First-principles data

Compound	Space group	Theory	Cell volume per atom [Å3/atom]
rhombohedral Al3 Pd3 Pt1 Si1	R3	r2SCAN meta-GGA	14.3